InAl3As4 (P-43m), Co on In's site, an ordered alloy by r2SCAN with HSE06 band edges (remark: a charge may not be stable; this method missed its lab check) -> most positive stable charge state 1 e
orthorhombic strontium bismuth tantalum oxide (Cmc2₁, orthorhombic), Cu_{Bi} by DFT-HSE06 (remark: a charge may not be stable; a further charge may be stable; this method missed its lab check) -> most positive stable charge state 4 e, minimum stable charge state -2 e